Computed values

Crystal  Symmetry  Functional  Result
Sc4NiTe  Pnma, no. 62  r²SCAN  density of states at the Fermi level with spin-orbit coupling 0.89 per eV per atom
Ba2GaHP4O14  P-1  r²SCAN  electron DOS effective mass 0.51 m_e; 300 K effective density of conduction-band states NC 9.3e+18 cm⁻³; spacing of the two lowest CBs 1.35 eV; hole mass 5.1 m_e; DOS effective mass m*_DOS (holes) 7.7 m_e; effective density of states for holes at T = 300 K 5.3e+20 cm⁻³